Calculated properties

bare W(110) slab, surface W atom (bonded to 10 W, and to Hf of the adsorbate; 0.1 Å below the adsorbate-free surface's top heavy atom) beside intact adsorbed HfF4, adsorbate coverage of 0.88 per nm²
functional: r2SCAN+rVV10
minimum W–W bond length: 2.63 Å
largest bonded W–W distance: 3.30 Å
d(W–Hf_ads): 2.77 Å